Simulation summary

[r2SCAN meta-GGA] YCoH6 (space group R-3m): rigidity modulus = 56 GPa, tensile modulus = 139 GPa